DFT results

1. α-cristobalite SiO2(101) with 4.9 single silanols per nm², reaction O-H* + SiH4 → O-SiH3* + H2 (first ligand exchange), 1.63 nm² cell: r²SCAN+rVV10 (remark: this method missed its lab check on barriers) forward reaction barrier from the adsorbed state 1.58 eV, relative energy of the transition state (zero = separated reactants) 1.36 eV, reverse activation barrier measured from the adsorbed final state 2.30 eV, maximum uphill energy along the full pathway through desorption, from any state to any later one 1.58 eV
2. clean Si(001)-(2×1), reaction Ga(C2H5)3(g) → Ga(C2H5)2* + C2H5* (dissociative adsorption; the two halves go to facing atoms of two dimer rows) at whichever two nearby dimer atoms give the lowest path (bare Si and bare Si), 2.36 nm² supercell: r²SCAN+rVV10 (remark: this method missed its lab check on barriers; a state with two lone dangling bonds may have a lower, spin-polarized form; no saddle was found; the barrier from the intact adsorbed state is unknown) activation barrier from the start of the path 0.00 eV